DFT-r2SCAN run on ThPuS4 (P4/mmm, #123) finished: principal EFG component Vzz at the Th site = 3.67 ×10²¹ V/m², asymmetry parameter of the electric field gradient at Th = 0.59, Th NQCC (absolute value) = 276 MHz, highest pure quadrupole resonance frequency of thorium = 78.0 MHz, principal EFG component Vzz at the S site = -2.28 ×10²¹ V/m², asymmetry parameter of the electric field gradient at S = 0.36
r2SCAN+rVV10 run on PbSn2Se3 (P-3m1, #164) finished: calculated energy gap including spin-orbit interaction = 0.26 eV
r2SCAN+rVV10 run on Cs3(O2)2 (Fdd2, #43) finished: magnetization = 0.071 T
r2SCAN+rVV10 run on HgC4N2H4Cl2 (Imma, #74) finished: electron band mass = 3.00 m₀